Q: What does r2SCAN+rVV10 give for RuCo₃CuAl₃ (P4mm)?
A: The magnetization M is 0.5 μ_B/atom.